Simulation summary

monoclinic Rh3Co2RuMoTa (space group Pm, #6) by LDA (remark: doubtful: it includes the strain energy of another functional's geometry) => energy of mixing from TaMoRuCo5 and TaMoRuRh5 in the Amm2 structure 34.77 meV/atom
tetragonal Ni3Ca2P4 (space group P-4m2, #115), neutral missing Ni atom (site 3 of 3), cell size N_atoms = 36 by r²SCAN+rVV10 => density of states within about 0.4 eV of the Fermi level 0.471 states/eV per atom
tetragonal InCu2O4 (space group I4_1/a, #88), neutral Cu-on-In antisite defect, cell size N_atoms = 28 by AM05 => density of states within about 0.4 eV of the Fermi level 0.439 states/eV per atom
rhombohedral ordered In1.5Al0.5O3 (space group R-3, #148), Cd incorporated on the Al sublattice (site 1 of 2), 1/4 substitution by r2SCAN => lattice constant a 8.933 Å, lattice constant c 10.69 Å, mean distance from the doped site to its 6 nearest neighbours 2.182 Å, change in volume per atom 3.668 %
rhombohedral AcNaTe2 (space group R-3m, #166) by N12-SX => computed smallest direct gap 3.040 eV
In3O4 (space group I41/amd), Si substituting for In (4-fold site), 1 in 12 by BEEF-vdW (remark: doubtful: it includes the strain energy of another functional's geometry) => substitution energy -1.15 eV
WRh3 (space group P63/mmc), Si substituting for Rh, 1 in 18 by r2SCAN (remark: doubtful) => substitution energy 0.01 eV
rhombohedral Al4PtRu3(11-20) (space group R-3m, #166), 8.4 Å slab by r2SCAN => computed band gap 0.00 eV
tetragonal Al4NiRu3 (space group I4/mmm, #139) by HSE06 (remark: doubtful) => density of states within about 0.4 eV of the Fermi level 0.298 states/eV per atom
wolframite-type MoZnO4, Ru incorporated on the Zn sublattice, 1/4 substitution by r²SCAN+rVV10 => computed widest gap near the Fermi level 1.643 eV, computed gap between filled and empty levels 0.495 eV [measured: undoped MoZnO4 (wolframite, P2/c): band gap = 3.22 eV]
SrAg2TeS (space group Cmcm) by HSE06 => energy of formation -0.85 eV per atom
rhombohedral IrV3Zr2 (space group R-3m, #166) by BEEF-vdW => computed band gap 0.00 eV
Cu2CdSiS4 (space group I-42m), (100) surface, 5.4 Å film by HISS => computed smallest direct gap 2.342 eV [measured: bulk Cu2CdSiS4 (orthorhombic, Pmn21): band gap = 2.45 eV]
tetragonal CdSiN2(110) (space group I-42d, #122), 13.5 Å slab by r2SCAN => ionization potential 5.73 eV
orthorhombic CdCaBaAs2(100) (space group Cmc2_1, #36), 6.6 Å slab by LDA => ionization potential 3.97 eV
tetragonal Sn4CdTe5(110) (space group I4, #79), 13.9 Å slab by PET-OMAD-S (machine-learned potential) => surface energy 0.33 J/m²
monoclinic Al2Ga2Ba2Se7S (space group Cm, #8) by PBEsol+D3 (remark: doubtful: it includes the strain energy of another functional's geometry) => energy of mixing from BaGaAlS4 and BaGaAlSe4 in the P4/nbm structure 1.909 meV/atom
MnMoP2 (space group P63/mmc), (11-20) surface, 6.4 Å film by HSE06 (remark: doubtful) => work function 4.74 eV
orthorhombic GaInAsSb (space group Pmm2, #25), neutral As self-interstitial, relative to the pure elements, supercell of 24 atoms by LDA (remark: doubtful: it includes the strain energy of another functional's geometry) => defect formation energy 2.06 eV
rhombohedral InCdSbSe (space group R3m, #160) by r2SCAN => energy of formation -0.47 eV per atom
tetragonal Pb3Mg5S4Se2Te2 (space group I4mm, #107) by r2SCAN => density 5.465 g/cm³, mean distance to the nearest neighbour 2.751 Å, lattice constant a 5.859 Å, lattice constant c 22.74 Å, mean distance from Pb to its 6 nearest neighbours 2.918 Å, mean distance from Mg to its 6 nearest neighbours 2.895 Å
IrAl5 (space group I4/mcm), neutral Ir vacancy, 48-atom cell by optB88-vdW => density of states within about 0.4 eV of the Fermi level 0.333 states/eV per atom
monoclinic ordered In0.4Al0.6P (space group Cm, #8), neutral In-on-P antisite defect (site 5 of 5), relative to the pure elements, supercell of 30 atoms by PBEsol (remark: doubtful) => defect formation energy 3.88 eV
Sr2MnO3F (space group P4/nmm) by HSE06 (remark: not the ground state) => largest spin moment on one atom 3.404 μB